Formula, Space group, System, Functional, Remark, Result
(110) MgSc₃Ni₂ surface, P4/mmm, film thickness 4.4 Å, r2SCAN+rVV10, -, electronic DOS in a window of about ±0.2 eV centered on the Fermi energy 0.873 states/eV per atom
(110) V₅Sb₄ surface, I4/m, film thickness 20.7 Å, DFT-LDA, -, electronic DOS in a window of about ±0.2 eV centered on the Fermi energy 0.745 states/eV per atom
(100) PdAu₄In surface, C2/m, film thickness 4.3 Å, r2SCAN+SOC, doubtful, electronic DOS in a window of about ±0.2 eV centered on the Fermi energy 0.335 states/eV per atom
(101) Ta₅W₄Pt surface, P4/mmm, film thickness 12.7 Å, r2SCAN meta-GGA, -, electronic DOS in a window of about ±0.2 eV centered on the Fermi energy 0.724 states/eV per atom
RhAuIn4, P4/mmm, -, r2SCAN+SOC, -, electronic DOS in a window of about ±0.2 eV centered on the Fermi energy 0.431 states/eV per atom
(110) TaCoNiAl surface, F4̄3m, film thickness 8.3 Å, HISS, -, electronic DOS in a window of about ±0.2 eV centered on the Fermi energy 0.521 states/eV per atom
(010) AgCuAu₂Sn₂ surface, Cmme, film thickness 19.9 Å, HSEsol, -, electronic DOS in a window of about ±0.2 eV centered on the Fermi energy 0.323 states/eV per atom
(112̄0) PtAgBi₆ surface, R3̄, film thickness 7.0 Å, DFT (PBEsol), -, electronic DOS in a window of about ±0.2 eV centered on the Fermi energy 0.400 states/eV per atom
(110) HfZrMoIr surface, F4̄3m, film thickness 9.2 Å, DFT-LDA, -, electronic DOS in a window of about ±0.2 eV centered on the Fermi energy 1.081 states/eV per atom
Mg2FeGa3, Cmcm, "(010) surface, 8.5 Å film", r2SCAN meta-GGA, -, electronic DOS in a window of about ±0.2 eV centered on the Fermi energy 0.435 states/eV per atom; maximum spin magnetic moment on a single atom 2.751 μB
(001) PtCu₂ surface, I4₁/amd, film thickness 22.3 Å, HSE06 hybrid DFT, -, electronic DOS in a window of about ±0.2 eV centered on the Fermi energy 0.284 states/eV per atom
(0001) Sc₄Rh₂Ga surface, R3̄m, film thickness 7.3 Å, DFT (PBEsol), -, electronic DOS in a window of about ±0.2 eV centered on the Fermi energy 0.570 states/eV per atom
(101) Sc₅Au₄In surface, P4/mmm, film thickness 9.9 Å, DFT (PBEsol), -, electronic DOS in a window of about ±0.2 eV centered on the Fermi energy 0.988 states/eV per atom
(112̄0) TiVN surface, P3m1, film thickness 4.3 Å, DFT (PBEsol), -, electronic DOS in a window of about ±0.2 eV centered on the Fermi energy 0.844 states/eV per atom
(100) Y₂Au₂Bi surface, P4/mbm, film thickness 7.9 Å, DFT (PBEsol), -, electronic DOS in a window of about ±0.2 eV centered on the Fermi energy 0.752 states/eV per atom
(001) Zr₂RhAu₆ surface, C2/m, film thickness 18.7 Å, vdW-DF2, -, electronic DOS in a window of about ±0.2 eV centered on the Fermi energy 0.485 states/eV per atom
Y₄ZnAl₃, P4/mmm, -, r2SCAN+SOC, -, electronic DOS in a window of about ±0.2 eV centered on the Fermi energy 0.423 states/eV per atom
(010) Sc₂MnFeCGe₂ surface, Cm, film thickness 3.7 Å, BLYP, -, electronic DOS in a window of about ±0.2 eV centered on the Fermi energy 0.668 states/eV per atom; spin polarization ratio near the Fermi energy -4.26 %; maximum spin magnetic moment on a single atom 1.793 μB
Hf₂Ti₂Se₇Te, Pm, "atomically thin sheet, thickness 1 layer", DFT-LDA, -, electronic DOS in a window of about ±0.2 eV centered on the Fermi energy 0.287 states/eV per atom
(110) Y₃Ru₂Au surface, P4/mmm, film thickness 12.0 Å, DFT (PBEsol), doubtful, electronic DOS in a window of about ±0.2 eV centered on the Fermi energy 0.689 states/eV per atom
(0001) Ti₂VMo₂ surface, R3̄m, film thickness 18.0 Å, HSEsol, -, electronic DOS in a window of about ±0.2 eV centered on the Fermi energy 0.831 states/eV per atom
(110) Mg₃Pd₃Ga₂ surface, Cmcm, film thickness 7.7 Å, HSE06 hybrid DFT, -, electronic DOS in a window of about ±0.2 eV centered on the Fermi energy 0.327 states/eV per atom
(001) rock-salt NpAs surface, -, film thickness 11.4 Å, DFT-LDA, -, electronic DOS in a window of about ±0.2 eV centered on the Fermi energy 4.310 states/eV per atom; spin polarization ratio near the Fermi energy 92.76 %; maximum spin magnetic moment on a single atom 3.622 μB
(110) Sr₄AuGa surface, P4/mmm, film thickness 10.9 Å, DFT (PBEsol), -, electronic DOS in a window of about ±0.2 eV centered on the Fermi energy 0.968 states/eV per atom